DFT results

compound	symmetry	system	theory	remark	result
Si3N4(0001) (β phase, NH2: 6.0 nm⁻², NH: 6.0 nm⁻²)	-	C atom (in C5H13O2Si; bonded to 3 H and O; 3.2 Å above the adsorbate-free surface's top heavy atom) of the adsorbed product of the step N-H* + Si(nPr)(OMe)3 → N-Si(nPr)(OMe)2* + MeOH, adsorbed at an areal density of 0.67/nm²	HSE06 ΔSCF on r²SCAN+rVV10 geometries	not checked against measurements; the product may have lower forms	core-level C 1s binding-energy shift (relative to C bonded to 3 H and O in gaseous Si(nPr)(OMe)3) -1.11 eV
O_i in amorphous InGaZnO4 with a low mass density of 5.24 g/cm³	-	site forming a peroxide in charge state 0, one O bonded to two Ga (1.94 and 1.97 Å), the other to Zn (1.97 Å) and In (2.34 Å)	DD-PBE0	a learned potential made the glass; not checked against measurements, and a related check on crystals missed; a single hole may be bound too weakly; one site in one model; includes a lasting rearrangement of the glass	effective correlation energy U -0.20 eV
one P atom on defective freestanding ML h-BN (single V_B)	-	-	HSE06-D3(BJ) on r²SCAN+rVV10 geometries	r2SCAN+rVV10 missed the one such barrier measured; partly strain, at r2SCAN+rVV10's lattice constant	energy relative to the free atom (at the transition state for passing through) -6.77 eV; energy relative to an adatom on the pristine sheet (at the transition state for passing through) -6.60 eV
α-quartz silica	P3221	substitutional carbon impurity at the oxygen site neighboring a substitutional nitrogen impurity at the oxygen site, charge +1, C1 symmetry, local vibrational mode: the 2nd highest of 2, in a phonon gap	HSE06 at r²SCAN's lattice	its lab check passed, but had no case like this; may lie within the host's longitudinal optical band	harmonic wavenumber 917 cm-1
pristine C54 TiSi2(001)	-	O atom (bonded to Si and Ti of the surface) of adsorbed atomic O, adsorbed at an areal density of 0.64/nm²	r²SCAN ΔSCF on r²SCAN+rVV10 geometries	not checked against measurements; the thin slab distorts; the surface is metastable, as it has a lower form	core-level O 1s binding-energy shift (relative to O bonded to 2 H in gaseous H2O, after adding the adsorbate-free surface's work function) -6.25 eV; initial-state part of the O 1s shift (relative to O bonded to 2 H in gaseous H2O, after adding the adsorbate-free surface's work function) -0.64 eV; final-state (screening) part of the O 1s shift (relative to O bonded to 2 H in gaseous H2O, after adding the adsorbate-free surface's work function) -5.61 eV
initially bare monoclinic ZrO2 (-111) surface after exchanging 6.8 O nm⁻² for 2 F apiece	-	removal of one surface atom as ZrF4(g), surface unit cell of 1.33 nm²	r²SCAN+rVV10	not checked against measurements; an upper bound	removal energy (at the easiest site found, with any ligands taken from the surface) 4.00 eV
gaseous Bi(SH)3	-	name: tris(sulfanyl)bismuth	ωB97X-D3(BJ)	-	Bi-S distance (center to ligand) 2.486 Å; smallest S-Bi-S angle 92 degrees; largest S-Bi-S angle 99 degrees
H-terminated Si(001)-(2×1)	-	reaction H* + H* → H2(g) (recombinative desorption) at the two atoms of one dimer (Si-H and Ge-H), surface cell area 2.36 nm²	HSE06-D3(BJ)//r²SCAN+rVV10	r2SCAN+rVV10 missed its lab check on barriers; a higher saddle may lie on the way; other bonds change too; the surface rearranged as it relaxed	activation barrier 2.28 eV; reverse barrier (from the adsorbed products) 0.53 eV
reaction MoH2Cp2* → MoH2(Cp)* + (Cp)* on Mo(110) precovered with 4.6 NH per nm²	-	1.75 nm² surface supercell	RPBE//rev-vdW-DF2	the clean surface was searched harder than the layer; the clean surface's value is doubtful	energy of the transition state less that on the clean surface, both relative to the gas 0.79 eV
monoclinic gallium oxide	-	substitutional copper impurity at the gallium site, octahedral Ga site, neutral charge state, 2 unpaired electrons, defect concentration 1 × 10²⁰ cm⁻³, directionally averaged	PBEsol (partly with r²SCAN force constants) + T-matrix and Boltzmann transport	the same calculation in r2SCAN missed its lab check; leaves out scattering by the defect's spin or reorientation	lattice thermal conductivity at 200 K 27.3 W/(m K); lattice thermal conductivity at 400 K 11.9 W/(m K); lattice thermal conductivity at 600 K 7.72 W/(m K)
elementary step SiClCH3* + * → SiCH3* + Cl* on Ru(0001)	-	-	harmonic transition-state theory on optB88-vdW//rev-vdW-DF2	the same calculation in rev-vdW-DF2 missed its lab check on barriers	log10 of the forward rate constant in s⁻¹ (200 °C) 11.9; log10 of the forward rate constant in s⁻¹ (300 °C) 12.0; log10 of the forward rate constant in s⁻¹ (400 °C) 12.1; log10 of the backward rate constant in s⁻¹ (300 °C, per site at unit coverages) 5.9
clean monoclinic HfO2(-111) surface	-	surface Hf atom (bonded to 7 O, and to F of the adsorbate; 1.5 Å below the adsorbate-free surface's top heavy atom) beside reacted F2 (split into 2 × F (on Hf)), adsorbed at an areal density of 0.76/nm²	r²SCAN ΔSCF on r²SCAN+rVV10 geometries	its lab check passed, but had no case like this; other products may be lower; less sure for a transition metal in a compound	core-level Hf 4f7/2 binding-energy shift (relative to the substrate's own line) -0.36 eV; initial-state part of the Hf 4f7/2 shift (relative to the substrate's own line) -0.50 eV; final-state (screening) part of the Hf 4f7/2 shift (relative to the substrate's own line) 0.14 eV
gaseous Al(acac)	-	name: (acetylacetonato)aluminium	ωB97M-V//ωB97X-D3(BJ)	-	Al 3s share of the orbital emptied by vertical ionization 66 %; Al 3p share of the orbital emptied by vertical ionization 18 %; O 2p share of the orbital emptied by vertical ionization 6 %; root-mean-square radius of the orbital emptied by vertical ionization 1.7 Å
tungsten	Im-3m	chlorine interstitial	RPBE + defect scattering theory	spin-orbit coupling would change it	residual resistivity in the dilute limit 16.2 μΩ cm per at.%
an isolated pair of neutral Be atoms	-	lowest electronic state found, the interaction energy over the bare nuclei's repulsion	scalar-relativistic r²SCAN	not checked against measurements	screening function (0.05 Å apart) 0.763; screening function (0.07 Å apart) 0.693; screening function (0.1 Å apart) 0.608; screening function (0.125 Å apart) 0.552; screening function (0.15 Å apart) 0.505; screening function (0.2 Å apart) 0.425
Cu_Rh in the first atomic plane of stepped Rh(211)	-	-	BEEF-vdW on rescaled rev-vdW-DF2 geometries	the same calculation in rev-vdW-DF2 missed its lab check on pure metals	substitution energy (Cu taken from solid Cu, Rh returned to solid Rh) -0.35 eV; segregation energy (from the like site 4.5 Å deep, negative if this site is favored) -0.71 eV
Si–Si bond rupture in aqueous medium with HF as the etching species (silicon represented by the cluster Si(SiH3)2(OH)–SiH3)	-	2 additional explicit water molecules, 1 M etchant, associative mechanism	ωB97M-V/SMD//B3LYP-D4	this method missed its lab check; the change with temperature is unreliable	Gibbs energy barrier at 80 °C (largest rise from the reactants or any minimum reached first) 116.0 kJ/mol; log10 of the Eyring rate per bond in s⁻¹ (80 °C, 1 mol/L of etchant) -4.3
polar orthorhombic (space group No. 29) ZrO2 with Ce on 12.5% of cation sites, the dopants arranged to fill adjacent cation planes normal to c in turn	-	crossing pathway (O through the cation planes, via Pbcm), uniform ferroelectric switching in a Zr28Ce4O64 supercell at zero stress	r²SCAN+rVV10	this method missed its lab check; real films switch at far lower fields	intrinsic coercive field from the path's steepest slope (forward) 12.7 MV/cm; intrinsic coercive field from the path's steepest slope (backward) 12.7 MV/cm
cubic gallium arsenide	-	substitutional oxygen impurity at the arsenic site neighboring a missing gallium atom, charge 0, spin 1, about Cs symmetry, nucleus: As with 4 Ga at 2.45 to 2.48 Å, 4.11 Å from the atom with the most spin, mean of 2 alike	PBEsol on HSE06 geometries	-	quadrupole coupling eQVzz/h of ⁷⁵As 11.2 MHz; net spin on the atom (in its Voronoi cell) 0.043 electrons
the reaction CCHCHCHC* → CHCHCHC* + C* on Al-terminated γ-TiAl(110)	-	-	rev-vdW-DF2	-	C-C distance in the transition state (breaking bond) 2.37 Å; magnitude of the transition state's imaginary frequency (rigid slab) 225 cm-1; net Bader charge on the adsorbate in the transition state -4.36 e; zero-point correction to the forward barrier -0.06 eV
reaction Co(Cp)* → Co(cyclo[CCHCHCHCH])* + H* on Co/Si-terminated CoSi(100) precovered with 13.7 Si per nm²	-	1.17 nm² surface supercell	RPBE//rev-vdW-DF2	the surface itself rearranges	reverse activation barrier from the separately adsorbed products 2.06 eV; energy of the transition state less that on the clean surface, both relative to the gas 0.90 eV
5-atom Mo cluster on the bare GaN(10-10) surface	-	lowest total energy among the structures sampled, no cluster-surface reaction	PBEsol	the same calculation in r2SCAN+rVV10 missed its lab check	binding energy per atom against isolated adatoms (positive if bound) 1.66 eV; energy per atom relative to the bulk metal 2.12 eV; binding energy per atom against free atoms (positive if bound) 5.00 eV
interstitial N2 molecule in amorphous In-Ga-Zn oxide (In:Ga:Zn = 2:2:1)	-	averaged over sites adjacent to voids, E_F at the CBM, relative to N2 gas	HSE06	a learned potential made the glass; not checked against measurements; without dispersion	formation energy (charge 0) 1.21 eV
P63mc ZnO containing 2.6×10²¹ cm⁻³ of Se_O substitutional defects (6.25% of O sites)	-	regularly spaced neutral dopants, constrained to the pristine r2SCAN cell, no SO coupling	TASK on r²SCAN geometries	not checked against measurements; the valence band edge is ill-defined	shift on doping of the lowest level into which the valence band edge splits -0.091 eV; spectral weight of the lowest level into which the valence band edge splits 51 %; shift on doping of the second-lowest level into which the valence band edge splits 0.641 eV; spectral weight of the second-lowest level into which the valence band edge splits 32 %
P63mc ZnO containing 2.6×10²¹ cm⁻³ of Zr_Zn substitutional defects (6.25% of Zn sites)	-	regularly spaced neutral dopants, constrained to the pristine r2SCAN cell, no SO coupling	r2SCAN	not checked against measurements	mean energy of the Zr d level in the conduction band (above the valence band edge) 4.48 eV; bottom of the Zr d level in the conduction band (above the valence band edge) 4.01 eV; top of the Zr d level in the conduction band (above the valence band edge) 5.47 eV; filling of the Zr d level in the conduction band 0.0 %; share on Zr of the Zr d level in the conduction band 57 %
bare Cu(100)	-	ordered monolayer of the phosphonic acid C8H19O3P (R-PO(OH)2 → RPO3* + H2, R = octyl)	BEEF-vdW on rev-vdW-DF2 geometries	not checked against measurements; a small difference, which magnifies errors	reaction energy per added molecule (on going from 3.94 to 4.51 per nm², negative if favourable) 1.6 eV; reaction energy per added molecule (on going from 4.51 to 5.26 per nm², negative if favourable) 5.3 eV
aqueous conversion of [Fe(HCO3)(OH)(H2O)4]⁺ (octahedral, sextet, ligand bound by 1 O, protonated at O) to [Fe(CO3)(H2O)4]⁺ (octahedral, sextet, ligand bound by 2 O)	-	balanced by liquid water; ligand, in any protonation state: carbonate	LC-ωPBE-D3(BJ)/SMD//B3LYP-D4 with no outer waters	not checked against measurements	standard Gibbs energy change at 25 °C 5.4 kJ/mol
bare RuAl(110)	-	surface Ru atom (bonded to 2 H, 6 Al and 4 Ru, and to B of the adsorbate; 0.3 Å above the adsorbate-free surface's top heavy atom) beside intact adsorbed B2H6, coverage 1.00 per nm²	r²SCAN+rVV10	at best metastable, as a reacted form is lower	shortest bond length Ru-H 1.88 Å; longest bond length Ru-H 1.89 Å; shortest bond length Ru-Al 2.62 Å; longest bond length Ru-Al 2.75 Å; shortest bond length Ru-Ru 3.01 Å; longest bond length Ru-Ru 3.12 Å
wet chemical oxidation of the Ge-Si bond in SiGe (cluster model Ge(SiH3)2F-SiH3) by aqueous H2O2	-	3 additional explicit water molecules, 1 M etchant, stepwise oxidation, alternative to the lowest pathway found	ωB97M-V/C-PCM//B3LYP-D4	this method missed its lab check; ωB97M-V's barriers for Ge and SiGe are far above those from measured etch rates	Gibbs energy barrier at 25 °C (largest rise from the reactants or any minimum reached first) 117.8 kJ/mol
amorphous 1:3:6 indium-gallium-zinc oxide	-	Zn atom (bonded to 4 O; 2.54 Å from the defect) at interstitial H (charge -1; as a hydroxyl; nearest metals Zn at 2.4 Å, Zn at 2.5 Å, Zn at 2.6 Å, Ga at 2.6 Å and Zn at 3.0 Å)	r2SCAN	not checked against measurements; a learned potential made the glass; metals trap two of the electrons, and in HSE06 such forms are almost never as stable as charge +1; includes a lasting rearrangement of the glass; without the cell's charged background, about 0.2 eV higher per unit of positive charge; with the core hole its sign may differ	initial-state Zn 1s binding-energy shift (relative to its element's mean in the defect-free film) 0.36 eV; initial-state Zn 1s binding-energy shift (relative to the same atom without the defect) -0.23 eV
an isolated pair of neutral Ta and Ir atoms	-	lowest electronic state found, head-on collision, by centre-of-mass energy	scalar-relativistic LDA	not checked against measurements	distance of closest approach (at 300 eV) 0.982 Å; distance of closest approach (at 1000 eV) 0.761 Å; distance of closest approach (at 3000 eV) 0.579 Å
loss of one H atom from adsorbed Ni(CH2CHCH2) to the surface, forming Ni(CH2CHCH)* and H*, on Si-terminated NiSi2(111)	-	-	harmonic transition-state theory on rev-vdW-DF2	this method missed its lab check on barriers; the barrier may be too low, as DFT didn't follow the whole path	log10 of the forward rate constant in s⁻¹ (200 °C) -5.7; log10 of the forward rate constant in s⁻¹ (300 °C) -2.4; log10 of the forward rate constant in s⁻¹ (400 °C) -0.1; log10 of the backward rate constant in s⁻¹ (300 °C, per site at unit coverages) 4.9